Simulation summary

Within rev-vdW-DF2, substitutional Sn at the Ti site 5.1 Å below the Si/Ti-terminated Ti5Si3(0001) surface is found to have a Sn height above the topmost atoms of the clean surface of -5.10 Å, an off-site relaxation distance of tin of 0.15 Å, a distance from the tin atom to its nearest silicon neighbor of 2.71 Å, a distance from the tin atom to its nearest titanium neighbor of 3.01 Å, a net charge on tin (Bader partitioning) of -0.33 e and a maximum host-atom displacement of 0.31 Å.
Within rev-vdW-DF2, the Ni/Si-terminated NiSi(010) slab with Sn substituted for one of its top-layer Si atoms (axes b < a < c) is found to have a Sn height above the topmost atoms of the clean surface of 0.63 Å, an off-site relaxation distance of tin of 0.71 Å, a distance from the tin atom to its nearest nickel neighbor of 2.63 Å, a distance from the tin atom to its nearest silicon neighbor of 3.07 Å, a net charge on tin (Bader partitioning) of 0.33 e and a maximum host-atom displacement of 0.09 Å.